Calculated properties

## Fe₃SnCd₂ (space group P4/mmm), fixed Fe₃GaCd₂ cell
TASK results
net magnetic moment μ: 1.37 μB/atom

## Zr₂Ti₃Si₄ (space group P2₁/c)
r2SCAN results
volume per atom: 16.2 Å^3/atom